{"formula": "K2CeMgTe4", "sg": "#10", "xc": "r2SCAN+rVV10", "mh at 5° to [100] [m0]": 1.0, "mh* (∥ b) [m0]": 2.1, "hole effective mass mh* at 5° from the (001) normal [m0]": 6.0}
{"formula": "MoN2", "sg": "#194", "xc": "DFT-r2SCAN", "electric field gradient Vzz at Mo [×10²¹ V/m²]": -9.52, "EFG asymmetry parameter η at the Mo site": 0.00, "abs(CQ) for Mo [MHz]": 5.07, "frequency of the uppermost Mo NQR line [MHz]": 1.52, "electric field gradient Vzz at N [×10²¹ V/m²]": 6.72, "EFG asymmetry parameter η at the N site": 0.00}
{"formula": "BaCuZnF7", "sg": "P21/c", "xc": "DFT-r2SCAN", "average QTAIM atomic volume of Ba [Å³]": 23.1, "average QTAIM atomic volume of Cu [Å³]": 7.0, "average QTAIM atomic volume of Zn [Å³]": 8.5, "average QTAIM atomic volume of F [Å³]": 12.8}
{"formula": "MgNi3Ga2", "sg": "#194", "xc": "DFT-r2SCAN", "average volume per atom [Å³/atom]": 12.9}